First-principles data

CdTl₂K₂Cl₆ (C2/m, #12)
functional: r2SCAN+rVV10
mean Bader charge on potassium atoms: 0.85 e
mean Bader charge on thallium atoms: 0.74 e
mean Bader charge on cadmium atoms: 1.22 e
mean Bader charge on chlorine atoms: -0.73 e

Ga₂RuHf (P2₁/m, #11)
functional: DFT (r2SCAN)
mean Bader charge on hafnium atoms: 1.62 e
mean Bader charge on ruthenium atoms: -1.18 e
mean Bader charge on gallium atoms: -0.22 e

Pd₁₂NiMg₃ (P4/mmm, #123)
functional: DFT (r2SCAN)
mean Bader charge on magnesium atoms: 1.62 e
mean Bader charge on nickel atoms: 0.38 e
mean Bader charge on palladium atoms: -0.44 e

MnZr₂Hf₆ (P6̄2m, #189)
functional: DFT (r2SCAN)
mean Bader charge on hafnium atoms: 0.29 e
mean Bader charge on zirconium atoms: -0.30 e
mean Bader charge on manganese atoms: -1.17 e

MoTiRb₂N₄ (I4̄, #82)
functional: DFT (r2SCAN)
mean Bader charge on rubidium atoms: 0.82 e
mean Bader charge on titanium atoms: 2.03 e
mean Bader charge on molybdenum atoms: 2.24 e
mean Bader charge on nitrogen atoms: -1.48 e

TiTa3C2As2 (P3m1)
functional: DFT (r2SCAN)
mean Bader charge on titanium atoms: 1.57 e
mean Bader charge on tantalum atoms: 1.62 e
mean Bader charge on carbon atoms: -2.01 e
mean Bader charge on arsenic atoms: -1.21 e

Ga₃Mn₄Sc₂C₃ (C2/c, #15)
functional: DFT (r2SCAN)
mean Bader charge on scandium atoms: 1.62 e
mean Bader charge on manganese atoms: 0.77 e
mean Bader charge on gallium atoms: -0.58 e
mean Bader charge on carbon atoms: -1.54 e

C₁₆H₁₄NPS₂ (Pc, #7)
functional: r2SCAN+rVV10
mean Bader charge on carbon atoms: -0.11 e
mean Bader charge on hydrogen atoms: 0.07 e
mean Bader charge on phosphorus atoms: 1.74 e
mean Bader charge on nitrogen atoms: -1.31 e
mean Bader charge on sulfur atoms: 0.17 e

Zn₃K₂S₄ (Ibam, #72)
functional: DFT (r2SCAN)
mean Bader charge on potassium atoms: 0.84 e
mean Bader charge on zinc atoms: 0.92 e
mean Bader charge on sulfur atoms: -1.11 e

Sr2Ni9Ge (Cmmm)
functional: DFT (r2SCAN)
mean Bader charge on strontium atoms: 1.30 e
mean Bader charge on nickel atoms: -0.26 e
mean Bader charge on germanium atoms: -0.23 e

ordered W₀.₂Mo₀.₈ (C2/m, #12)
functional: DFT (r2SCAN)
mean Bader charge on tungsten atoms: -0.17 e
mean Bader charge on molybdenum atoms: 0.04 e

AgLaBaTe₃ (Cmcm, #63)
functional: r2SCAN+rVV10
mean Bader charge on silver atoms: 0.00 e
mean Bader charge on barium atoms: 1.43 e
mean Bader charge on lanthanum atoms: 1.73 e
mean Bader charge on tellurium atoms: -1.05 e

AcHg₂NaF₈ (P2/m, #10)
functional: DFT (r2SCAN)
mean Bader charge on sodium atoms: 0.92 e
mean Bader charge on mercury atoms: 1.35 e
mean Bader charge on actinium atoms: 2.48 e
mean Bader charge on fluorine atoms: -0.76 e

Sn₃Ni₅ (C2/c, #15)
functional: DFT (r2SCAN)
mean Bader charge on nickel atoms: -0.26 e
mean Bader charge on tin atoms: 0.44 e

MgCoO₅P (P1̄, #2)
functional: r2SCAN+U
mean Bader charge on magnesium atoms: 1.78 e
mean Bader charge on cobalt atoms: 1.80 e
mean Bader charge on phosphorus atoms: 3.87 e
mean Bader charge on oxygen atoms: -1.49 e

ZrNi6Al6 (Immm)
functional: DFT (r2SCAN)
mean Bader charge on zirconium atoms: 1.40 e
mean Bader charge on nickel atoms: -1.59 e
mean Bader charge on aluminum atoms: 1.36 e